| Crystal | System | Theory | Remark | Result |
|---|---|---|---|---|
| amorphous InGaZnO4 of low density (4.75 g/cm³) | In atom (with a share of the trapped electrons; neighbours O at 2.13 and 2.42 Å; nearest metal Zn at 3.34 Å; 2.55 Å from the defect) at interstitial H (charge -1; as a hydroxyl; nearest metals Zn at 2.4 Å, In at 2.6 Å, In at 2.6 Å, In at 2.9 Å and Zn at 3.2 Å) | HSE06 on r2SCAN geometries | such values missed their lab check, which had only other elements; a learned potential made the glass; it may ionize in a larger cell; metals trap two of the electrons, and in HSE06 such forms are almost never as stable as charge +1 | quadrupole coupling C_Q of ¹¹⁵In -453 MHz; field-gradient asymmetry η 0.48 |
| amorphous SiO₂ surface bearing 4.1 OH groups per nm² | reaction O-H* + Ru(EtCp)2 → O-Ru(EtCp)* + EtCpH (Ru(EtCp)2 = bis(ethylcyclopentadienyl)ruthenium) at a full inhibitor layer of CF3COOH (bound by CF3COOH + OH* → C2O2F3* + H2O; 3.4 per nm²), 1.45 nm² cell | ωB97M-V//r2SCAN+rVV10 | not checked against measurements; a higher saddle may lie on the way; from a constrained structure, not a true saddle; one patch of a glass that a learned potential made; the slab has a lower form | transition-state energy (relative to the separated reactants) 2.94 eV |